DFT results

In the lab, unstrained SnSe (B29, Pnma) shows a band gap of 0.88 eV.
Q: What does LDA (VWN) give for alpha-SnSe (Pnma) (+1.2% shear strain between [100] and [010])?
A: The calculated electronic band gap is 0.56 eV.

Task: estimate the r2SCAN+rVV10 result for Ni2SSe2 (R-3m, #166) (pressurized to 3 GPa).
Answer: DOS within ~0.2 eV of EF 0.589 states/eV per atom

Q: What does r2SCAN give for AgPtCu2 (P2/c, #13) (+2% biaxial strain parallel to (001))?
A: The maximum first-shell bond length around platinum is 2.852 Å and the out-of-plane strain ε⊥ for the (001) orientation is -1.660 %.

Q: What does MACE-MPA-0 (machine-learned potential) give for body-centered cubic vanadium metal (ε_[111] = +0.75%, uniaxial)?
A: The E_strain is 0.050 meV per atom and the uniaxial stress σ (positive in tension) is 0.158 GPa.

Q: What does HSE06 give for Mn5CuGe2 (Amm2) (-3% uniaxial strain along [010])?
A: The calculated electronic band gap is 0.00 eV.

Task: estimate the GW (G₀W₀@PBEsol) result for C7H4BrNS (P21).
Answer: calculated direct gap Eg,dir 4.574 eV

Task: estimate the WC result for SrAu2Al2 (P4/nmm, #129).
Answer: E_form -0.69 eV per atom

Task: estimate the HSE06 result for VPt (P4/mmm, #123).
Answer: DOS within ~0.2 eV of EF 0.338 states/eV per atom and average vF 8.868 10⁵ m/s